Simulation summary

Formula & Case & Method & Zero-point energy correction [eV] \\
\hline
gaseous ZrO2⁻ & doublet, anion of: zirconium dioxide & ωB97X-D3(BJ) & 0.125 \\